Computed values

We ran PBE+D3 on a two-dimensional structure of Bi₂InSbTe₆ (Pm, #6) (1 layer) (remark: doubtful) and found that its conduction band minimum below the vacuum level is 4.79 eV.
When the (112̄0) surface plane of As₂Mn₂Sr (P3̄m1, #164) (5.9 Å film) is calculated with r2SCAN (remark: not the ground state; doubtful: it includes the strain energy of another functional's geometry), the surface energy is 0.72 J m⁻².
When the (11-20) surface of MgZnSe2 (R3m) (4.1 Å film) is calculated with PBE0@PBE, the computed Eg (direct) is 4.426 eV.
When a sheet of InBr (Cmcm) (3 layers) is calculated with LDA, the hole effective mass mh* harmonically averaged over directions is 0.173 m_0.
When Al₄InP₅ (R3m, #160) is calculated with PET-OMAD-S+D3(BJ) (machine-learned potential), the GH is 38.75 GPa, the polycrystalline Young's modulus (Hill) is 100.7 GPa, the elastic constant C11 is 142.6 GPa, the elastic constant C12 is 57.59 GPa, the elastic constant C13 is 48.46 GPa and the elastic constant C33 is 156.3 GPa.
When the (100) surface plane of N₅Sc₄Y (C2/m, #12) (4.6 Å film) is calculated with PBEsol, the mean distance to the closest neighbouring atom is 2.021 angstrom, the height difference between the highest and lowest nuclei in the film is 3.220 angstrom and the minimum nearest-neighbour distance is 1.984 angstrom.
Experiment gives TiO2 (P42/mnm) a band gap of 3.0 eV (rutile, direct). We ran AM05 on rutile titanium dioxide and found that its computed band gap is 1.77 eV.
When a two-dimensional structure of HfSTe (P3m1, #156) (2 layers) is calculated with LDA, the mean density of states in a window of roughly ±0.2 eV centred on EF is 0.245 states/eV per atom.